First-principles data

rev-vdW-DF2 predicts that the reaction Al(CH3CH(CH2)CH3)F2* → Al(CH3CH(CH2)CH3)F* + F* on Al-terminated D023-ZrAl3(110) (remark: this method missed its lab check) has an activation energy from the adsorbed reactant of 0.46 eV and a TS energy vs. gas-phase reactant of -1.69 eV. RPBE//rev-vdW-DF2 predicts that the reaction Ir(EtCp)(cod)* → Ir(cyclo[C(CHCH3)CHCHCHCH])(cod)* + H* on Ir(211) precovered with 7.7 NH per nm² (1.82 nm² cell, cod: 1,5-cyclooctadiene) (remark: an adsorbed state may be short-lived; the reactant is unbound in this method, so this means little) has an activation energy from the adsorbed reactant of 1.61 eV. rev-vdW-DF2 predicts that Ru(acac)2(CO)₂(ads) → Ru(acac)2(CO)(ads) + CO(ads) on Si-precovered Ru(101̄5) (5.9 Si/nm²) (1.69 nm² cell, acac: acetylacetonate) (remark: this method missed its lab check on clean surfaces' barriers) has an activation energy from the adsorbed reactant of 0.01 eV and a TS energy vs. gas-phase reactant of -1.86 eV. optB88-vdW//rev-vdW-DF2 predicts that SiBrI(ads) → SiI(ads) + Br(ads) on HfSi(210) (Si termination, b < c < a setting) (remark: the same calculation in rev-vdW-DF2 missed its lab check) has an activation energy from the adsorbed reactant of 0.08 eV. optB88-vdW//rev-vdW-DF2 predicts that the reaction MoOF4* → MoOF3* + F* on Mo(110) precovered with 10.7 Si per nm² (1.12 nm² cell) (remark: the same calculation in rev-vdW-DF2 missed its lab check on clean surfaces' barriers) has an activation energy from the adsorbed reactant of 0.08 eV and a TS energy vs. gas-phase reactant of -0.89 eV. r²SCAN+rVV10//rev-vdW-DF2 predicts that the surface dissociation step COOH* + * → CO₂* + H* on Al/Ru-terminated RuAl(110) (remark: the same calculation in rev-vdW-DF2 missed its lab check; the slab's lower magnetic state isn't used) has an activation energy from the adsorbed reactant of 1.02 eV. RPBE//rev-vdW-DF2 predicts that the reaction Al(hfac)(CH3)2* → Al(hfac)(CH3)* + CH3* on Rh(100) (hfac: hexafluoroacetylacetonate) (remark: the reactant is unbound in this method, so this means little) has an activation energy from the adsorbed reactant of 0.05 eV. RPBE//rev-vdW-DF2 predicts that CH₂C(CH₂)NH(ads) → CH₂C(CH₂)N(ads) + H(ads) on Al-terminated NiAl(100) has an activation energy from the adsorbed reactant of 1.29 eV. RPBE//rev-vdW-DF2 predicts that the reaction CH3CH2CH3* → CH3CH2CH2* + H* on Al-terminated Ni2Al3(10-11) (remark: the reactant is unbound in this method, so this means little) has an activation energy from the adsorbed reactant of 1.20 eV. r²SCAN+rVV10//rev-vdW-DF2 gives the reaction SiHCl3* → SiHCl2* + Cl* on Ni-terminated δ-Ni2Si(100) (axes b < a < c) precovered with 2.9 CH2CHCH2 per nm² (1.05 nm² cell) (remark: the same calculation in rev-vdW-DF2 missed its lab check on clean surfaces' barriers; the layer rearranges into a higher form than its reference, and a lower one may exist; a pose with a barely broken bond is lower; an adsorbed state may be short-lived; the barrier may be too high, as the path starts above the reactants' lowest state) an activation energy from the adsorbed reactant of 0.35 eV. r²SCAN+rVV10//rev-vdW-DF2 predicts that the reaction Al(N(CH3)2)2(hfac)* → Al(N(CH3)2)(hfac)* + N(CH3)2* on Al/Cu-terminated η2-CuAl(001) (axes b < c < a) (hfac: hexafluoroacetylacetonate) (remark: the same calculation in rev-vdW-DF2 missed its lab check) has an activation energy from the adsorbed reactant of 0.74 eV and a TS energy vs. gas-phase reactant of -3.40 eV. r²SCAN+rVV10//rev-vdW-DF2 gives the reaction Hf(MeCp)(NH)* → Hf(NH)* + (MeCp)* on Hf/N-terminated HfN(100) (remark: the same calculation in rev-vdW-DF2 missed its lab check; close to its periodic image, so may depend on the cell's size) an activation energy from the adsorbed reactant of 1.84 eV. r²SCAN+rVV10//rev-vdW-DF2 gives the reaction Mo((CH3)3CN)2(N(CH3)2)* → Mo((CH3)3CN)(N(CH3)2)* + (CH3)3CN* on Si-terminated Mo5Si3(110) (remark: the same calculation in rev-vdW-DF2 missed its lab check) an activation energy from the adsorbed reactant of 0.05 eV. RPBE//rev-vdW-DF2 predicts that the surface reaction CH₃NC(CH₃)O_ads → CH₃C(O)NCH₂_ads + H_ads on single-crystal Cu(111) has an activation energy from the adsorbed reactant of 1.66 eV. optB88-vdW//rev-vdW-DF2 gives CNH₂* dissociation into NH₂* and C* on the Si/Ti-terminated Ti₅Si₃(0001) surface (remark: the same calculation in rev-vdW-DF2 missed its lab check; the program warned about an electronic state; a lower path, on which other bonds change too, may exist) an activation energy from the adsorbed reactant of 1.16 eV. rev-vdW-DF2 predicts that H transfer to the surface (SiH₄* → SiH₃* + H*) on the Si-terminated CoSi₂(111) slab with a preadsorbed Cl layer of 9.9 atoms nm⁻² (surface cell area 1.12 nm²) (remark: this method missed its lab check on clean surfaces' barriers; the surface itself rearranges; the layer has a lower arrangement that the search missed; the layer rearranges into a higher form than its reference, and a lower one may exist; may include a further rebuilding of the surface) has an activation energy from the adsorbed reactant of 1.38 eV. rev-vdW-DF2 gives Al(CH₃)F* → Al(CH₃)* + F* on Al/Rh-terminated RhAl(110) with 6.9 Al(CH₃)/nm² preadsorbed (surface cell area 1.01 nm²) (remark: this method missed its lab check on clean surfaces' barriers; the layer rearranges into a higher form than its reference, and a lower one may exist; an adsorbed state may be short-lived; the saddle has no imaginary mode on a rigid slab; the surface itself rearranges) an activation energy from the adsorbed reactant of 1.49 eV. rev-vdW-DF2 gives the surface reaction Ta(CH₃)NCl₂* → TaNCl₂* + CH₃* on the N termination of ε-phase TaN(101̄1) (remark: this method missed its lab check; an earlier saddle may be higher) an activation energy from the adsorbed reactant of 0.49 eV. RPBE//rev-vdW-DF2 gives the reaction Ti(CH3)2Cp2* → Ti(CH3)2(Cp)* + (Cp)* on Si-terminated C54-TiSi2(111) precovered with 8.8 Si per nm² (1.82 nm² cell) (remark: a pose with a barely broken bond is lower; an adsorbed state may be short-lived; the search may have missed a lower arrangement of the layer; the reactant is unbound in this method, so this means little) an activation energy from the adsorbed reactant of 1.52 eV. RPBE//rev-vdW-DF2 gives adsorbed CH₃C(CH)N → adsorbed CH₂C(CH)N + adsorbed H on θ-CuAl₂(101) with Al/Cu termination (remark: the surface itself rearranges) an activation energy from the adsorbed reactant of 1.38 eV.